formula; case; method; remark; q for E_VBM ≤ EF ≤ E_CBM in a-InGaZnO4 [e]
an O vacancy near the interface of amorphous SiO2 on amorphous InGaZnO4; 1.3 Å into the amorphous InGaZnO4 from interface 1; HSE06; "one site in one model; shallow levels aren't counted; a lower structure may be missing"; 2